First-principles data

Formula  Case  Functional  Remark  Result
Ti(CH₃CH(CH₃)O)4/SiH₂Cl₂ thermal ALD process for TiSi₂ on Si-terminated TiSi₂(111) (C54 phase)  doses: 10 Pa for 2 s then 100 Pa for 10 s, with 5 s purges  a mean-field microkinetic model on rev-vdW-DF2 (worse than guessing on published processes)  this model missed its lab check; the model has no sink for the precursor's carbon, so any that stays limits growth; saturation is unsure, as dense layers rebuild the surface; no growth of TiSi2, with solid SiC favoured; that may be false, as this functional puts deposition too far uphill  net Si deposition per ALD cycle at 200 °C 0.00 atoms/nm²; net Ti deposition per ALD cycle at 200 °C 0.00 atoms/nm²; net Si deposition per ALD cycle at 300 °C 0.00 atoms/nm²; net Ti deposition per ALD cycle at 300 °C 0.00 atoms/nm²; net Si deposition per ALD cycle at 400 °C 0.00 atoms/nm²; net Ti deposition per ALD cycle at 400 °C 0.00 atoms/nm²
a-InGaZnO (In:Ga:Zn = 1:3:2)  O atom (bonded to 3 Ga and 1 Zn; 2.67 Å from the defect) at an O vacancy holding one H (charge -1; as H on metal; the missing O was bonded to 1 Ga and 3 Zn; nearest metals Ga at 1.6 Å, Zn at 1.6 Å, Ga at 2.0 Å, Ga at 3.2 Å and Ga at 3.3 Å)  DFT-r2SCAN  not checked against measurements; a learned potential made the glass; it may ionize in a larger cell; metals trap two of the electrons, and in HSE06 such forms are almost never as stable as charge +1; without the cell's charged background, about 0.2 eV higher per unit of positive charge; with the core hole its sign may differ  initial-state O 1s core-level shift (CLS) from the mean O binding energy in the defect-free film 0.61 eV; initial-state chemical shift of the O 1s XPS binding energy from the same atom's defect-free value -0.23 eV
a-SiO₂ (4.1 OH/nm²)  methoxytrimethylsilane adsorbed, simulation cell cross-section 1.45 nm²  r2SCAN+rVV10  one patch of a glass that a learned potential made; the slab has a lower form  closest O···H contact, O of the molecule to H of the surface 1.72 angstrom; Bader charge of the adsorbate 0.05 e
Ge-doped monoclinic Hf₀.₅Zr₀.₅O₂ (P21/c) with 3.12% of cation sites doped and uncompensated O vacancies on 3.12% of O sites  relaxed lattice parameters and positions (zero stress), one Zr₁₆Hf₁₅GeO₆₂ SQS, no configurational averaging  DFT-r2SCAN  not checked against measurements  calculated energy band gap (counting any defect levels) 2.18 eV
amorphous InGaZnO₄ with one O atom replaced by Cl  O site originally coordinated by Ga (1.83 Å) and two Zn (1.93 and 1.96 Å)  DD-PBE0  a learned potential made the glass; not checked against measurements; one site in one model  O-vacancy filling reaction energy vs. ½Cl₂ (q_empty = 0, q_filled = +1, E_F at CBM, favorable below zero) -2.05 eV; O-vacancy filling reaction energy vs. ½Cl₂ (q_empty = +2, q_filled = +1, E_F at CBM, favorable below zero) -2.23 eV
gaseous InF3  name: indium trifluoride  ωB97M-V//ωB97X-D3(BJ)  -  contribution of fluorine 2p atomic orbitals to the molecular orbital that loses an electron on vertical ionization 96 %; root-mean-square radius of the orbital emptied on vertical ionisation 2.0 angstrom
Ge vacancy near the interface of pseudomorphic Si₀.₇₅Ge₀.₂₅ on Si(001)  at a depth of 3.4 Å in the Si₀.₇₅Ge₀.₂₅ from interface 1, with 2 Ge + 2 Si as nearest neighbors  DFT-HSE06  one site in one model; one charge is only metastable; includes a wider rearrangement of the stack; this method missed its lab check; includes rebonding  ΔQ (+2/0) 24.5 amu^½ Å
amorphous HfO2 with 6.7 OH per nm²  reaction O-H* + WF6 → O-WF5* + HF, 1.19 nm² cell, gas at 10 Pa  transition-state theory on rev-vdW-DF2//r2SCAN+rVV10  this method missed its lab check on sticking probabilities; a higher saddle may lie on the way; a lower path may exist; includes a rearrangement of the surface; one patch of a glass that a learned potential made  Arrhenius parameter E_a for the rate constant from the adsorbed state at 250 °C 0.92 eV; log10(k/s⁻¹) from the adsorbed state at 250 °C 3.9
clean W(110) surface  HfCl4 adsorbed on a full inhibitor layer of benzenethiol (bound by PhSH → C6H5* + S* + ½ H2; 2.0 per nm²), less one molecule per cell,, simulation cell cross-section 1.48 nm²  transition-state theory on rev-vdW-DF2//r2SCAN+rVV10  not checked against measurements; with estimated vibrations  E_a(molecular desorption, 250 °C) in the Arrhenius rate law 2.31 eV; log10 k_des (k_des in s⁻¹) for desorption of the intact molecule at 150 °C -9.3; log10 k_des (k_des in s⁻¹) for desorption of the intact molecule at 250 °C -4.0; log10 k_des (k_des in s⁻¹) for desorption of the intact molecule at 350 °C -0.4
bare Co(0001)  surface Co atom (bonded to 9 Co, and to Cl of the adsorbate; 0.1 Å above the adsorbate-free surface's top heavy atom; one of 7 alike) beside the adsorbed product of the step MoCl4* → MoCl3* + Cl* (earlier: MoCl5 dissociates at its bond to Cl), coverage 1.19 per nm²  PBEsol ΔSCF on r2SCAN+rVV10 geometries  its lab check passed, but had no case like this; its calibration, in a metal, may not carry over; the product may have lower forms; about the mean of a spin-split line  Co 2p3/2 core-electron binding energy (CEBE) from E_F on a scale anchored to one measured line 778.14 eV
WI₂ + O⁻ channel of DEA to gaseous WOI₂  -  r2SCAN-D4//ωB97X-D3(BJ)  not checked against measurements  thermochemical reaction threshold ΔE(0 K) 6.30 eV
tetragonal SnO₂ (P42/mnm) with 6.25% of the Sn atoms replaced by Nb (1.7×10²¹ cm⁻³)  non-SOC calculation, ordered array of neutral impurities, host at its undoped r2SCAN lattice constants  LAK on r2SCAN geometries  the same calculation in HSE06 missed its lab check; dopant states pin the Fermi level, so the carrier count is an estimate  Fermi energy measured from the top of the valence band 2.730 eV; absorption-edge blueshift 0.586 eV